Simulation summary

crystal; symmetry; case; method; remark; formation energy from the elements [eV atom⁻¹]
RaCaScPO6; F-43m; -; GGA-PBEsol; -; -2.8
Li2CdTe2; P21/m; -; LDA; doubtful: it includes the strain energy of another functional's geometry; -0.6
RuAgPtNiAl4; Pmmm; -; PET-OMat-S (machine-learned potential); -; -0.6
PtMoS4; C2/m; -; SCAN; doubtful: it includes the strain energy of another functional's geometry; -0.4
NiAgAl4; P3m1; -; r²SCAN; -; -0.2
In4AlAsSb4; R3m; -; PET-OMat-S (machine-learned potential); -; -0.1
Co2Au2CuSb; P-6m2; -; SevenNet-l3i5 (machine-learned potential); -; 0.2
CaLaRu4Ge4; P4/mmm; -; GGA-PBEsol; -; -0.6
ZrTaCSn; P3m1; ordered, space group P3m1, 33% unlike pairs; GGA-PBEsol; -; -0.7
Na2SiS3; C2/m; -; BLYP; doubtful: it includes the strain energy of another functional's geometry; -1.0
YZrSbO6; P-31c; -; rSCAN; doubtful: it includes the strain energy of another functional's geometry; -3.0
Al5NAs2P2; R3m; -; HSE; -; -0.6
Co4Fe; R-3m; -; HSE; doubtful: it includes the strain energy of another functional's geometry; -0.1
Li5Si; P-62m; -; r²SCAN; -; -0.2
VTi2SiC4; P3m1; -; MS1; doubtful: it includes the strain energy of another functional's geometry; 0.0
BeCaTe2; I-42d; -; r²SCAN; -; -1.0
Ag3AuCd2Ge2S4Se4; C2; -; PBEsol+D3(BJ); doubtful: it includes the strain energy of another functional's geometry; -0.2
WIrNi4; F-43m; -; optB88-vdW; doubtful: it includes the strain energy of another functional's geometry; -0.1
NpTeO5; -; sheet; r²SCAN; -; -2.1
MoCo3Si5; P3m1; -; GGA-PBEsol; -; -0.5
MoMnNi6; P-6m2; -; N12; doubtful: it includes the strain energy of another functional's geometry; -0.1
Pb2SnBeTe4; C2/m; -; SevenNet-l3i5 (machine-learned potential); -; -0.2
LiSr2RuO6; I4/m; -; r²SCAN; -; -2.1
NiPtCuAl5; P4mm; -; GGA-PBEsol; -; -0.5